Computed values

formula, functional, remark, low-frequency dielectric constant
a-Ge32Se43S25, r2SCAN, a learned potential made the glass, 7.17
a-(La2O3)0.818(ZrO2)0.182, r2SCAN, a learned potential made the glass, 25.6
"a-Si46C44H10 (at.%, mass density 2.535 g cm⁻³)", r2SCAN, a learned potential made the glass, 10.8
a-(La2O3)0.333(SiO2)0.667, r2SCAN, a learned potential made the glass, 14.9
a-Si0.95Mg0.05O0.761N0.792, r2SCAN, a learned potential made the glass, 6.65
a-Ag5Si25Se70, r2SCAN, a learned potential made the glass, 8.18
a-(In2O3)0.575(SnO2)0.333(Ga2O3)0.092, r2SCAN, a learned potential made the glass, 15.8
a-(B2O3)0.477(MgO)0.348(SiO2)0.136(P2O5)0.038, r2SCAN, a learned potential made the glass, 4.94